Computed values

the (100) InPd$_2$BaGe surface in P4/nmm (slab thickness = 4.5 Å) was studied in r²SCAN, where its work function equals 3.07 eV.
Within vdW-DF-cx, the (0001) Sn$_2$Se$_3$ surface in R$\bar{3}$c (slab thickness = 9.7 Å) is found to have a work function of 4.57 eV.
Within r²SCAN, the (11-20) surface of Ti4InC2P in P-6m2 (6.2 Å film) is found to have a work function of 3.74 eV.
Within HSE06, the (001) NiWSi surface in Pnma (slab thickness = 6.9 Å) is found to have a work function of 4.43 eV.
Within vdW-DF, the (101) GaZn$_4$Ca$_5$ surface in P4/mmm (slab thickness = 10.6 Å) is found to have a work function of 2.17 eV.
the (100) NiYLa$_2$ surface in Pnma (slab thickness = 10.4 Å) was studied in r²SCAN, where its work function equals 2.90 eV.
Within GGA-PBEsol, the (001) surface of Au6In3Sb2 in P21/c (9.8 Å film) (remark: doubtful: the cells may differ in a second way, such as a distortion that only some of them made, so their differences needn't come from the stated change) is found to have a work function of 4.46 eV.
A sheet of Ge3Te4 in R-3m (1 layer) was studied in HSE06 (remark: doubtful), where its work function equals 4.94 eV.